Computed values

- monoclinic GeLa4O14Si3 (Pm, no. 6), using the Y4Si3GeO14 cell parameters: PBEsol ε(0) 11
- MgSiO3 (Ibam): r²SCAN ε(0) 4 [experiment: MgSiO3 (enstatite, Pbca): static permittivity 8 (typical rounded value, at MHz to GHz)]
- YAlIn2N4 (P-42m): PBEsol (remark: doubtful) ε(0) 12
- triclinic Br4CaCl2Li2Mg (P1, no. 1), +2% [010] uniaxial strain, lateral dimensions fixed: PBEsol ε(0) 9
- rhombohedral AcCsOSe (R3m, no. 160): r²SCAN ε(0) 13
- NaSr2LaSe4 (P2/m): PBEsol ε(0) 14
- InAl3As4 (Pmm2): r2SCAN+D3(BJ)-ATM ε(0) 11
- tetragonal lithium oxide (Li2O) (P42/mnm, no. 136), -3.6% equibiaxial strain in (110): r2SCAN+D3(BJ)-ATM ε(0) 7 [experiment: unstrained Li2O (Fm-3m): static permittivity 6 (at 7-15 GHz, before irradiation, microwave cavity perturbation)]
- hexagonal barium nickelate (BaNiO3) (P63mc, no. 186), +3% [11-20] uniaxial strain, lateral dimensions fixed: PBEsol (remark: doubtful) ε(0) 25
- YSc2InN4 (P-42m): r²SCAN ε(0) 12
- tetragonal HgS5Zn4 (I-4, no. 82), +1.6% (001) biaxial strain, out-of-plane dimension fixed: PBEsol (remark: doubtful) ε(0) 11
- ZnTe (F-43m): r2SCAN+D3(BJ)-ATM ε(0) 10 [experiment: static permittivity 9.7 (zincblende, 300 K)]
- Li3ClI2 (Imm2), -1.5% biaxial strain in the (001) plane: r²SCAN ε(0) 5
- rhombohedral GaN2Sc (R3m, no. 160), using the ScAlN2 cell parameters: PBEsol ε(0) 12
- SrCa2Se3 (P-3m1): GAM ε(0) 14
- tetragonal GaInTe4Zn (I-4, no. 82): r²SCAN (remark: doubtful) ε(0) 12
- rhombohedral KRhSe2 (R-3m, no. 166): PBEsol (remark: doubtful) ε(0) 15
- SrCa2As2 (P-3m1), -2.4% biaxial strain in the (0001) plane: r2SCAN+D3(BJ)-ATM ε(0) 12
- tetragonal lithium thiogallate (LiGaS2) (I-42d, no. 122), using the LiAlS2 cell parameters: r²SCAN ε(0) 7
- monoclinic BrClH2O2PbSr (Cm, no. 8): PBEsol ε(0) 14
- monoclinic BrClH2K4 (P2/m, no. 10), at p = 2 GPa: r2SCAN+D3(BJ) ε(0) 5
- monoclinic MgNaO2Rb (C2/c, no. 15), +1.5% equibiaxial strain in (001): PBEsol ε(0) 14
- tetragonal gallium phosphide (GaP) (P42/mnm, no. 136): PBEsol (remark: doubtful) ε(0) 12 [experiment: GaP (zincblende, F-43m): static permittivity 11.1 (298 K)]
- monoclinic Ag2BaF8Ti (P2/m, no. 10), -1.5% equibiaxial strain in (100): r²SCAN ε(0) 10
- rhombohedral Bi2O6SnZn (R3, no. 146): r²SCAN ε(0) 33
- hexagonal HLuSe (P-6m2, no. 187): r2SCAN+D4 ε(0) 14
- NaAg3HfS4 (P-43m), +3.38% shear strain between [001] and [110]: r²SCAN ε(0) 7
- cubic platinum pernitride (PtN2) (Pa-3, no. 205), +1.5% [001] uniaxial strain, lateral dimensions fixed: PBEsol ε(0) 21
- tetragonal scheelite lutetium niobate, +0.5% equibiaxial strain in (001): r²SCAN ε(0) 20 [experiment: unstrained LuNbO4 (C2/c): static permittivity 17.4 (ceramic, microwave frequency (GHz))]
- CsRbOsO2F4 (Cm), +3% biaxial strain in the (001) plane: PBEsol (remark: doubtful) ε(0) 12
- Cs3Tl2InO6 (C2/m): r2SCAN+D4 ε(0) 15
- rhombohedral AlBi2O6Sc (R3, no. 146): r2SCAN+D3(BJ) ε(0) 45